## ZnBa₂ (#139), (001)-oriented surface, top layer Ba, then Zn
r²SCAN+rVV10 results
perpendicular relaxation of the outermost barium atoms away from the slab's central plane: 0.04 Å

## Mg₂GeSiN₄ (#31), V_Si⁰, under silicon-rich conditions
DFT (r2SCAN) results
remark: ends as another defect, in which one N atom has moved into the empty site
variation of the total magnetic moment: 0.0 μ_B

## TiMnSr₂O₆ (#225), (111)-oriented surface, top layer half a layer of Mn, then SrO₃, from the bulk band edges
r²SCAN+U results
VBM depth below vacuum: 4.46 eV

## zircon-type LuVO4 (I41/amd), V vacancy
r²SCAN with HSE06 band edges results
remark: further charges may be stable
ZPL of the conduction-band-to-defect transition (initial charge state +2): 2.72 eV
Franck–Condon shift for electron capture at charge +2: 1.47 eV
luminescence band maximum for radiative capture of an electron by the defect with charge +2: 1.25 eV
FWHM at room temperature of the luminescence from electron capture by a centre of charge +2: 0.79 eV